First-principles data

r2SCAN+rVV10 gives NaPbYBr₆ (P3̄1c) an energy separation ΔE to the next valence band of 0.27 eV.

r²SCAN predicts that La₄B₄Cl₅ (C2/m) has an unscreened intraband plasma energy of 1.91 eV, a smallest principal value of unscreened ħω_p of 0.37 eV, an energy of the lowest plasmon mode of 1.64 eV, a spectral width of the transmission window above the plasmon of 0.00 eV, a solar-weighted absorptance of an optically thick sample of 69 % and a fraction of daylight transmitted by a 10-nm-thick film of 56 %.